Computed values

Within r²SCAN with HSE06 band edges, C49-TiSi2 on Si(111), with segregated Pt (remark: this method failed its lab check) is found to have a Schottky barrier to the conduction band of 0.67 eV and a Schottky barrier to the valence band of 0.45 eV.